## I-42m Cu2ZnGeSe4(001)/P6_3/mmc MoSe2(0001) interface
r²SCAN+rVV10 with HSE06 band edges results
VBM of Cu2ZnGeSe4 relative to MoSe2: 0.53 eV
CBM of Cu2ZnGeSe4 relative to MoSe2: -0.08 eV

## Al0.5Ho0.5O1.29N0.14 on 4H-SiC
r²SCAN with hybrid band edges results
remark: a learned potential made the glass; 4f levels left out
valence band discontinuity (barrier for holes): 1.50 eV

## Fm-3m TbAs(100)/P-4m2 InGaAs2(001) [zincblende (100)] Schottky contact
r²SCAN+rVV10 with HSE06 band edges results
remark: this method failed a lab check: a barrier's change between two metals on one substrate; 4f levels left out
n-SBH: 0.56 eV
p-SBH: 0.00 eV

## Fm-3m Pd(111) on P-3m1 TiTe2(0001)
r²SCAN+rVV10 results
work of interfacial separation: 1.70 J m⁻²
d_min (film–substrate): 2.54 angstrom
interfacial contact potential: 0.29 eV

## film of RhPb2 on 4H-SiC(000-1)
r²SCAN with HSE06 band edges results
remark: this method failed its lab check
n-SBH: 1.56 eV
p-SBH: 1.57 eV

## largely disordered AlTl/ZrO2 gate stack
r²SCAN results
remark: a learned potential made the glass
vacuum WF of the gate electrode with the dielectric removed: 3.961 eV
work of adhesion Wad for rigid separation: 1.245 J m⁻²

## InP/In0.625Al0.375As on InP(110)
HSE06 + SOC results
CBM of In0.625Al0.375As relative to InP: 0.075 eV
VBM of InP relative to In0.625Al0.375As: -0.297 eV
calculated band gap Eg of InP: 1.384 eV
calculated band gap Eg of In0.625Al0.375As: 1.162 eV

## P21/c NdCuS2(001) on I41/a CaMoO4(112)
r²SCAN+rVV10 with HSE06 band edges results
remark: 4f levels left out
VBM of NdCuS2 relative to CaMoO4: 3.32 eV
CBM of NdCuS2 relative to CaMoO4: 0.58 eV

## film of InBi on SiGe(001)
r²SCAN results
γ_int: 0.64 J m⁻²

## Fm-3m ScS(100)/P6_3/mmc Ti3AlC2(0001) interface
r²SCAN+rVV10 results
work of interfacial separation: 2.51 J m⁻²
d_min (film–substrate): 2.56 angstrom
interfacial contact potential: -2.03 eV

## largely disordered Tl/HfSiO4 gate stack, with 2 O/nm² at the interface
r²SCAN results
remark: a learned potential made the glass; this method failed its lab check
EWF: 4.900 eV

## Fm-3m CsH(110)/Pca2_1 Bi2MoO6(100) interface
r²SCAN+rVV10 results
work of interfacial separation: 0.81 J m⁻²
d_min (film–substrate): 1.82 angstrom
interface dipole (ID): -1.33 eV

## P-4m2 CdZnTe2(100) [zincblende (110)] on Fm-3m K2Pt(110)
r²SCAN+rVV10 results
work of interfacial separation: 0.83 J m⁻²
d_min (film–substrate): 2.45 angstrom
interface dipole (ID): 2.21 eV

## paratellurite-structured TeO2(100)–CuAu(101) interface
r²SCAN+rVV10 with HSE06 band edges results
n-SBH: 1.95 eV

## crystalline Hf3NbC4/Al2O3 gate stack, with 4.5 O/nm² at the interface
r²SCAN results
remark: a learned potential made the glass
vacuum WF of the gate electrode with the dielectric removed: 4.814 eV

## ErS on Si(111)
r²SCAN with HSE06 band edges results
remark: this method failed its lab check; 4f levels left out
n-SBH: 0.33 eV
p-SBH: 0.78 eV